Computed values

[optB88-vdW//r²SCAN+rVV10] amorphous SiO₂ with 4.1 OH/nm², (cyclopentadienyl)tris(dimethylamido)hafnium adsorbed on a full inhibitor layer of (dimethylamino)trimethylsilane (bound by SiMe3(NMe2) + H* → SiC3H9* + C2H7N; 2.8 per nm²), 1.45 nm² cell (remark: not checked against measurements; one patch of a glass that a learned potential made; the slab has a lower form): molecular adsorption energy (negative if bound) = -0.93 eV
[rev-vdW-DF2//r²SCAN+rVV10] bare Ru(0001), TiCl4 adsorbed on a full inhibitor layer of butanethiol (bound by BuSH → C4H9S* + ½ H2; 5.7 per nm²), less one molecule per cell,, 1.57 nm² cell (remark: not checked against measurements; it binds more strongly between the inhibitors; the adsorbed precursor is ionized, so this holds only at about one per cell): molecular adsorption energy (negative if bound) = -0.84 eV